Calculated properties

gallium nitride, $\mathrm{Li_{i}}$-$\mathrm{Li_{Ga}}$ associate, 0 charge state, S = 1/2, symmetry close to Cs / PBEsol on HSE06 geometries / total spin-up minus spin-down population of the Ga atoms 0.00 electrons / total spin-up minus spin-down population of the Li atoms 0.02 electrons / total spin-up minus spin-down population of the N atoms 0.98 electrons